## Co3Sn7 (space group Im-3m), (211) surface, no spin
r2SCAN results
surface energy σ: 0.60 J/m2

## TiHf5N5 (space group C2/m, monoclinic), (201) facet
r2SCAN results
electron work function: 2.74 eV

## Ta3Te2 (space group I4/mmm, tetragonal)
r²SCAN+D4 results
Wulff-shape surface energy Σγ_hkl A_hkl/ΣA_hkl: 0.43 J/m2
percentage of total facet area from the dominant form in the equilibrium morphology: 70 %
Wulff shape flatness: 5.09
Wulff shape elongation: 1
sphericity of the equilibrium crystal shape: 0.62
formation energy of a 5 nm nanoparticle: -0.172 eV/atom

## Zr4CaBa3O12 (space group I4mm, tetragonal)
r²SCAN+rVV10 results
heat of formation: -3.63 eV/atom

## MgY3N (space group Pm-3m, cubic), neutral N vacancy, N-rich conditions
r2SCAN results
E_f: 4.26 eV

## BaZnIn (space group Pnma)
r2SCAN results
magnetization M: 0.00 μB/atom

## PtSc2Si (space group Fm-3m, cubic), (111) facet
r2SCAN results
remark: perhaps lowered by a distortion
surface energy σ: 1.03 J/m2

## K2H3PO8Se (space group Pc, monoclinic), neutral O vacancy, O-rich conditions
HSE06 results
E_f: 0.89 eV

## Mg3SeS2 (space group P-3m1, trigonal)
r²SCAN+rVV10 results
cell volume per atom: 18.3 Å³ per atom

## CdCu2GeTe2S2 (space group C2, monoclinic), H interstitial defect
r²SCAN, against HSE06's band edges results
donor level below the CBM: 0.29 eV
depth of the deepest CTL from the closest band edge: 0.29 eV
acceptor CTL w.r.t. VBM: 0.76 eV
formation energy of H_i⁺ at the VBM: 1.04 eV

## Cu5Pd5La2 (space group Pmmm, orthorhombic)
r2SCAN results
heat of formation: -0.50 eV/atom

## Cu2Pt5Y3 (space group P4/mbm, tetragonal), (311) facet
r2SCAN results
electron work function: 3.82 eV

## Ho2CF2 (space group P-3m1), interstitial H
the study of a defect (r²SCAN+rVV10, against HSE06's band edges) results
defect formation energy for a midgap Fermi level, minimized over the allowed atomic chemical potentials: 0.33 eV

## SnBeAg2Te4 (space group I-4, tetragonal), (114) facet
r²SCAN+rVV10 results
remark: perhaps lowered by a distortion
surface energy σ: 0.48 J/m2

## Ca16Ge15O48N (space group P-1)
r²SCANh results
heat of formation: -2.31 eV/atom

## In3PtNa3O8 (space group C2/m, monoclinic)
HSE06 results
computed VBM–CBM gap: 3.01 eV